DFT results

Y₆RhGa₂ [P6̄2m] was studied in r2SCAN, where its average Bader volume per Y atom equals 19.2 Å³, its average Bader volume per Rh atom equals 41.3 Å³ and its average Bader volume per Ga atom equals 37.4 Å³.
Within r²SCAN+rVV10, Cd₂Sn₂AsP₃ [C2] is found to have an average Bader volume per Cd atom of 22.1 Å³, an average Bader volume per Sn atom of 22.9 Å³, an average Bader volume per As atom of 30.9 Å³ and an average Bader volume per P atom of 28.6 Å³.
Within r²SCAN+rVV10, Ba₂AsN₂ [C2/m] is found to have an average Bader volume per Ba atom of 28.7 Å³, an average Bader volume per As atom of 45.6 Å³ and an average Bader volume per N atom of 16.4 Å³.
Within r2SCAN, Ba₂PdSn₆ [P3̄m1] is found to have an average Bader volume per Ba atom of 28.1 Å³, an average Bader volume per Pd atom of 22.8 Å³ and an average Bader volume per Sn atom of 30.6 Å³.
Within r2SCAN, MgHf₆Zr [Amm2] is found to have an average Bader volume per Mg atom of 6.5 Å³, an average Bader volume per Hf atom of 25.1 Å³ and an average Bader volume per Zr atom of 21.6 Å³.
Within r2SCAN, VMo8 [I4/mmm] is found to have an average Bader volume per V atom of 10.9 Å³ and an average Bader volume per Mo atom of 15.9 Å³.
Within r2SCAN, Fe₃Rh₄ [I4/mmm] is found to have an average Bader volume per Fe atom of 10.5 Å³ and an average Bader volume per Rh atom of 15.7 Å³.
Within r2SCAN, La₂AgO₂ [I4/mmm] is found to have an average Bader volume per Ag atom of 38.5 Å³, an average Bader volume per La atom of 21.5 Å³ and an average Bader volume per O atom of 14.2 Å³.